{"formula": "monoclinic ZrO2", "sg": "P21/c", "case": "Mg on Zr's site, net spin 1 μB at charge -1 and 0 μB at charge -2", "xc": "HSE06", "remark": "one charge is never the lowest (negative U); from an extrapolated curve; such barriers missed their lab check, and real ones can be far lower", "electron capture barrier from Marcus theory (initial charge state -1) [eV]": 1.72}